Computed values

Crystal & Space group & lab value & Theory & Theoretical E_g (direct) [eV] \\
\hline
2H-PbI2 & P-3m1 & band gap 2.4 eV (approximate) & PBE0 & 3.539 \\